Formula; Space group; Functional; Result
orthorhombic Y2ZrSe5; #62; r²SCAN; "hole effective mass along the c axis 0.44 m0; hole effective mass along the b axis 0.74 m0; m_h* (∥ a) 0.83 m0"
rhombohedral Gd2MgGeO6; #148; r²SCAN; "in-plane (ab) hole effective mass 2.9 m0; hole effective mass along the c axis 1.6 m0"
triclinic Ca4HfN4; #2; r²SCAN; "effective mass of holes at an angle of 12° to [1−10] 1.6 m0; effective mass of holes at an angle of 5° to [110] 2.7 m0; hole effective mass m_h* at 11° from the (001) normal 9.0 m0"
trigonal Y6NiSi2S14; #143; r²SCAN; "in-plane (ab) hole effective mass 3.8 m0; hole effective mass along the c axis 6.7 m0"
trigonal Ba2SnTe3; #164; r2SCAN+rVV10; "in-plane (ab) hole effective mass 2.1 m0; hole effective mass along the c axis 5.2 m0"
double perovskite Ca2InTaO6; -; r²SCAN; "hole effective mass along the b axis 4.5 m0; effective mass of holes at an angle of 8° to [10−1] 4.7 m0; hole mass 27° off the bc-plane normal 5.4 m0"
(NH4)2MnCl6; I4/m; r2SCAN+U+rVV10; "in-plane (ab) hole effective mass 2.1 m0; hole effective mass along the c axis 1.1 m0"
monoclinic BaGa2I8; #12; r2SCAN+rVV10; "hole effective mass along the b axis 0.88 m0; effective mass of holes at 2° to the c-axis 2.2 m0; hole mass 2° off the bc-plane normal 4.8 m0"
triclinic RbTlCuBr6; #1; r2SCAN+rVV10; "m_h* (8° from b) 4.7 m0; hole mass 18° off the bc-plane normal 17 m0; effective mass of holes at 18° to the c-axis 36 m0"
triclinic C12H12HgI2N2; #2; r2SCAN+rVV10; "effective mass of holes at 5° to the a-axis 3.1 m0; hole effective mass m_h* at 10° from the (001) normal 21 m0"
rhombohedral Ba3Mo2O9; #167; r²SCAN; "in-plane (ab) hole effective mass 8.2 m0; hole effective mass along the c axis 4.9 m0"
triclinic ZnCrP2O7; #2; r2SCAN+U; hole effective mass along the c axis 5.9 m0
monoclinic C4H4N4O; #14; r2SCAN+rVV10; "hole effective mass along the b axis 8.1 m0; effective mass of holes at 3° to the a-axis 16 m0"
orthorhombic arsenic dioxide (AsO2); #62; r2SCAN+rVV10; "m_h* (∥ a) 2.2 m0; hole effective mass along the b axis 3.5 m0; hole effective mass along the c axis 13 m0"
orthorhombic Li2CoGaF8; #65; r2SCAN+U; "m_h* (∥ a) 6.4 m0; hole effective mass along the b axis 41 m0; hole effective mass along the c axis 42 m0"
CaMn2P2; I4/mmm; r²SCAN; "in-plane (ab) hole effective mass 1.9 m0; hole effective mass along the c axis 0.56 m0"
monoclinic Cs2VOF4·H2O; #15; r2SCAN+U; m_h* (∥ a) 36 m0
monoclinic CaVF7; #11; r²SCAN; "hole effective mass along the b axis 8.8 m0; effective mass of holes at an angle of 20° to [10−1] 9.4 m0; effective mass of holes at an angle of 5° to [101] 11 m0"
monoclinic CsCuH2F8; #12; r²SCAN; "hole effective mass along the b axis 3.7 m0; hole effective mass along the c axis 13 m0"
triclinic C10H22Cl2CuN2O8S2; #2; r2SCAN+rVV10; "effective mass of holes at 4° to the a-axis 4.8 m0; effective mass of holes at an angle of 11° to [111] 6.0 m0; effective mass of holes at an angle of 19° to [01−1] 32 m0"
orthorhombic RbPaWO6; #74; r²SCAN; "hole effective mass along the b axis 4.3 m0; hole effective mass along the c axis 4.3 m0; m_h* (∥ a) 6.4 m0"
trigonal BaGaAs; #156; r2SCAN+rVV10; "in-plane (ab) hole effective mass 0.30 m0; hole effective mass along the c axis 0.47 m0"
orthorhombic LaGdS3; #62; r²SCAN; "hole effective mass along the b axis 1.1 m0; m_h* (∥ a) 1.2 m0; hole effective mass along the c axis 1.5 m0"
monoclinic CsKSiSe2S; #12; r2SCAN+rVV10; "hole effective mass along the b axis 3.1 m0; hole mass 11° off the bc-plane normal 3.2 m0; effective mass of holes at 11° to the c-axis 5.6 m0"